[r2SCAN meta-GGA] MgLaYO4 (I4mm): CBM effective mass = 0.54 m_e
[GLLB-SC] ScGe2SbTe5 (P3m1): CBM effective mass = 0.32 m_e
[DFT-LDA] ordered AsOBr0.5I0.5 (P4mm) (remark: doubtful: the gap is so narrow that the bands may be inverted): CBM effective mass = 0.24 m_e
[TPSS] LiLa2RuO6 (P21/c), (010) in-plane biaxial strain of -2.25%, no out-of-plane cell relaxation: CBM effective mass = 1.39 m_e
[PBE+D3(BJ)] ZrPtS4 (P2/m), -4.5% uniaxial strain along [010], other dimensions held (remark: doubtful): CBM effective mass = 0.35 m_e
[DFT (PBE)] LiAgTaNbO6 (R3), +2% uniaxial strain along [1-100], other dimensions held (remark: doubtful): CBM effective mass = 1.14 m_e
[rev-vdW-DF2] PbTiCSe (R3m) (remark: doubtful): CBM effective mass = 1.95 m_e
[DFT (PBE)] ordered In0.5Al0.25Ga0.25Se0.5Te0.5, atomically thin sheet: CBM effective mass = 0.19 m_e
[DFT (PBEsol)] SrCu2S2 (I4/mmm): CBM effective mass = 0.26 m_e
[DFT (PBE)] yttrium tantalate (P-4m2) (remark: doubtful): CBM effective mass = 0.67 m_e
[GFN1-xTB (tight binding)] alpha-silicon nitride (P31c), +1.5% [1-100] uniaxial strain: CBM effective mass = 0.82 m_e; vs experimental value: Si3N4 (amorphous): electron mass = 0.5 m_e (film, approximate value)
[GFN1-xTB (tight binding)] ordered Ge0.2Si0.8C (I-4m2), (001) plane strained biaxially by +1.6% (remark: doubtful): CBM effective mass = 0.42 m_e
[AM05] Li2TiWO6 (P4/m), keeping the Li2SnWO6 lattice: CBM effective mass = 0.48 m_e
[DFT (PBE)] ordered Sc0.5In0.25Al0.25N (Pmmm), (001) plane strained biaxially by -0.75%: CBM effective mass = 0.27 m_e
[DFT (PBE)] monoclinic aluminum niobate (remark: doubtful): CBM effective mass = 1.40 m_e
[DFT (PBEsol)] CsTlHfF6 (P3m1): CBM effective mass = 0.97 m_e
[DFT (PBEsol)] CaSc2ZrO6 (P21/c) (remark: doubtful): CBM effective mass = 1.39 m_e
[r2SCAN meta-GGA] KScZr2O6 (Amm2): CBM effective mass = 1.63 m_e
[r²SCAN+D3(BJ)] antifluorite Li2Te (Fm-3m), at 1.5 GPa: CBM effective mass = 0.34 m_e
[DFT-LDA] ordered In0.25Ga0.75Te0.375Se0.625 (P3m1), at 2 GPa (remark: doubtful: the gap is so narrow that the bands may be inverted): CBM effective mass = 0.06 m_e
[vdW-DF-cx] α-PbO (P4/nmm), +2.25% biaxial strain in the (001) plane, other dimensions held: CBM effective mass = 0.34 m_e
[DFT (PBEsol)] LaTaCl8 (P2) (remark: doubtful): CBM effective mass = 2.77 m_e
[PBE+D3(BJ)] AuCu2I3 (P3m1), +1.2% [11-20] uniaxial strain (remark: doubtful: the differences between the cells may be largely numerical noise or rounding): CBM effective mass = 0.11 m_e
[LDA+U] rhombohedral bismuth ferrite, at 15 GPa: CBM effective mass = 1.05 m_e
[PBEsol+D3] BeZn3S4 (P3m1), (11-20) plane strained biaxially by +1%: CBM effective mass = 0.20 m_e
[DFT (PBEsol)] BaAl2HfO6 (Imm2): CBM effective mass = 1.26 m_e
[DFT-LDA] Ga3AlO6 (Cm), +1% uniaxial strain along [010]: CBM effective mass = 0.27 m_e
[DFT (PBEsol)] Pb2ZrSnO6 (P4mm), (110) plane strained biaxially by -1%: CBM effective mass = 0.34 m_e
[DFT (PBE)] LaScAl2O6 (P-3m1): CBM effective mass = 0.41 m_e
[DFT-LDA] ordered InGa0.5Al0.5O3 (Cm), (001) plane strained biaxially by -1%: CBM effective mass = 0.22 m_e
[DFT (PBE)] HfSiC2 (R3m): CBM effective mass = 0.63 m_e
[r2SCAN meta-GGA] silica (P6322): CBM effective mass = 0.57 m_e; vs experimental value: SiO2 (amorphous): electron mass = 0.5 m_e (film, tunnelling effective mass, thermally grown thin oxide, Fowler-Nordheim tunnelling)